At the PET-OMat-S (machine-learned potential) level, the (100) surface plane of IrCo7Ni2 (C2/m) (12.5 Å thick film) shows a specific surface energy of 2.5 J m-2.
At the PBEsol+DMFT level, a slab cut parallel to the (111) plane of Cs2MnBr6 (ca. 12 Å thick, in the ordered crystal's own setting, outermost Cs sites occupied by K) shows a theoretical band gap Eg of 1.3 eV.
At the DFT-r2SCAN level, a neutral H interstitial in Y6BiP2Te3 (P-1) (36-atom cell) shows a largest displacement magnitude among host-lattice atoms of 0.142 Å.
At the TASK level, the V_In⁰ defect in Ni4CuIn (F-43m) (24-atom simulation cell) (remark: not the ground state; doubtful) shows an average DOS within approximately ±0.4 eV of the Fermi level of 0.938 states/eV per atom.
According to HSE12, a slab cut parallel to the (110) plane of Ba2Zn (with a thickness of about 12 Å) has an average DOS within approximately ±0.2 eV of the Fermi level of 0.761 states/eV per atom.
According to SevenNet-0 (machine-learned potential), MgMnNi2N (P4/mmm) has a Hill shear modulus of 34.52 GPa, a modulus of elasticity (Hill average) of 95.64 GPa, a C11 of 155.7 GPa, a C12 of 114.8 GPa, a C13 of 111.9 GPa and a C33 of 314.6 GPa.
At the DFT-PBEsol level, the V_Sr⁰ defect in SrCo2Zn3 (P6/mmm) (36-atom supercell, elemental reference states) (remark: doubtful) shows a formation energy of 2.6 eV.
At the r²SCAN+SOC level, the (110) surface of Nb4WMo5 (P4/mmm) (4.5 Å film) (remark: doubtful: it includes the strain energy of another functional's geometry) shows a specific surface energy of 2.9 J m-2.
According to DFT-PBEsol, the (11-20) surface plane of B4P2AsSb (R3m) (6.7 Å thick film) has an E_vac − E_CBM of 4.9 eV.
According to DFT-r2SCAN, a slab cut parallel to the (10-10) plane of Sc3RhCu2 (slab thickness ca. 8 Å, Miller indices {211} in the underlying cubic lattice, Ag substitution at the outermost Cu positions) has a vacuum work function of 3.5 eV.
According to DFT-PBEsol, the (001) surface plane of CaPd4Ge2 (P4_2/mnm) (3.9 Å thick film) has a specific surface energy of 1.5 J m-2.
At the DFT-HSE06 level, the Zn_Y⁰ defect (site 3 of 3) in Y6ZnGeN8 (P-42m) (32-atom supercell, elemental reference states) (remark: doubtful: it includes the strain energy of another functional's geometry) shows a formation energy of 5.3 eV.
At the DFT-HSE06 level, the (001) surface plane of Nb4InTe4Se4 (F-43m) (5.5 Å thick film) shows a vacuum work function of 4.9 eV.
According to DFT (LDA), the (110) surface plane of YPd2Ga (Pnma) (7.6 Å thick film) (remark: doubtful: it includes the strain energy of another functional's geometry) has a specific surface energy of 1.5 J m-2.
According to DFT-r2SCAN, the (100) surface plane of PdZn8 (I4/mmm) (8.1 Å thick film) has an average nearest-neighbor distance of 2.612 Å, a film thickness t from the outermost nuclear positions of 6.803 Å and a shortest interatomic distance d_min of 2.577 Å.
According to DFT-r2SCAN, Ni substituting for Pd (site 1 of 4) in PtPd9Zn2 (P4/mmm) (1 in 36) has an average DOS within approximately ±0.4 eV of the Fermi level of 0.979 states/eV per atom and a maximum local spin moment of 1.115 μB.
According to r²SCAN+rVV10+SOC, the N_i⁰ defect in Mg9In2Al (P4/mmm) (48-atom supercell, elemental reference states) (remark: doubtful: it includes the strain energy of another functional's geometry) has a formation energy of -0.9 eV.
At the DFT-PBEsol level, RuFeCoGa (F-43m) shows a C44 of 128.2 GPa, a maximum local spin moment of 2.737 μB and a Poisson's ratio νH in the Hill approximation of 0.326.
According to rev-vdW-DF2, the (10-11) surface of WB2 (R-3m) (12.3 Å film) (remark: doubtful: it includes the strain energy of another functional's geometry) has a specific surface energy of 3.2 J m-2.
At the SevenNet-0+D3(BJ) (machine-learned potential) level, the Re_Pd defect in L12 Pd3Sn (Pm-3m) (on 1 of 24 sublattice sites) shows an energy of substitution of 2.3 eV.
At the M08-HX level, the V_Pt⁰ defect (site 1 of 3) in Pt3SnSeS7 (Cm) (24-atom simulation cell) shows a theoretical largest eigenvalue gap in the neighborhood of the Fermi level of 3.432 eV and a theoretical E_LUMO − E_HOMO of 3.432 eV.
At the PET-OMAD-S (machine-learned potential) level, LaSc5Al4 (P4/mmm) shows a bulk modulus B of 61 GPa.
At the r²SCAN+rVV10 level, the Lu_La defect in La3MnAlS7 (P6_3) (on 1 of 6 sublattice sites) (remark: not the ground state) shows a net magnetic moment of the simulation cell (spin only) of 10 μB and a maximum local spin moment of 4.280 μB.
According to DFT-r2SCAN, LaCu2Zn10 (P-1) has a unit-cell parameter a of 5.010 Å, a b-axis length of 6.774 Å and a lattice parameter c of 6.781 Å.
At the DFT (LDA) level, the Ga_I⁰ defect (next to 2 Ga, 3 K and 1 Na) in K2NaGaI4 (P2/m) (32-atom supercell, elemental reference states) (remark: doubtful: it includes the strain energy of another functional's geometry) shows a formation energy of 5.0 eV.
At the DFT-r2SCAN level, Ba2CPNBr2 (Cm) (remark: doubtful) shows a conduction-band effective mass of 1.16 m_0.
According to DFT-PBEsol, LaPt5Sb (P-1) has an average DOS within approximately ±0.4 eV of the Fermi level of 0.531 states/eV per atom.
At the DFT-PBEsol level, the (11-20) surface plane of MoSiC2 (R3m) (6.2 Å thick film) shows a specific surface energy of 2.1 J m-2.
At the DFT-PBEsol level, the V_Sr⁰ defect in Sr2AuBi (P4/mmm) (32-atom simulation cell) shows an average DOS within approximately ±0.4 eV of the Fermi level of 0.342 states/eV per atom.
According to PET-MAD-S 1.6 (machine-learned potential), the V_Sr⁰ defect in Sr2Pd4Ga3Al (P-4m2) (40-atom supercell, elemental reference states) has a formation energy of 3.5 eV.
According to HISS, the (11-20) surface of YScAu2Ga2 (P-3m1) (8.8 Å film) has a vacuum work function of 4.3 eV.
According to PBEsol+SOC, the (100) surface plane of GdCuGa3 (I4mm) (4.1 Å thick film) (remark: doubtful) has an average DOS within approximately ±0.2 eV of the Fermi level of 0.556 states/eV per atom.